DFT results

We ran DFT-PBEsol on Cu2VGaO4 (P-6m2) and found that its DOS within ~0.4 eV of E_F is 0.301 states/eV per atom, its spin polarization near the Fermi level is 77.05 % and its maximum site-projected spin moment is 1.523 μ_B.
We ran DFT (LDA) on BaNiS3 (barium nickel sulfide) (P6_3/mmc) and found that its DOS within ~0.2 eV of E_F is 0.262 states/eV per atom.
We ran DFT-HSE06 on Sn4GaS8 (tin gallium sulfide) (F-43m) and found that its softest optical mode frequency at q = 0 (negative if unstable) is 48.70 cm^-1.
When Li4UO5 (lithium uranium oxide) (I4/m) (+2.25% biaxial strain in the (001) plane, other dimensions held) is calculated with DFT-PBEsol, the strain energy per atom is 5.267 meV per atom and the average in-plane stress (σ_xx + σ_yy)/2 (tensile > 0) is 3.511 GPa.
When CBr3F3Ge (C2/m) is calculated with HSE06+D3, the volume per atom is 26.2 Å^3/atom.
When ThCr2Si2-type BaPd2As2 (at 3 GPa) is calculated with DFT-PBEsol, the volume per atom is 19.9 Å^3/atom.
We ran DFT-r2SCAN on Ni6AgAl2 (Fmmm) and found that its DOS within ~0.2 eV of E_F is 0.800 states/eV per atom.
We ran PET-OMat-S (machine-learned potential) on Ni2AuCuSn4 intermetallic (P-31m) and found that its Voigt–Reuss–Hill shear modulus is 33.87 GPa, its Young's modulus (Voigt–Reuss–Hill average) is 90.66 GPa, its highest Γ-point phonon frequency of the simulation cell is 240.0 cm^-1, its energy relative to the ordered P-3m1 structure is 5.646 meV per atom, its VRH Poisson's ratio is 0.339 and its polycrystalline longitudinal sound velocity is 3.882 km s⁻¹.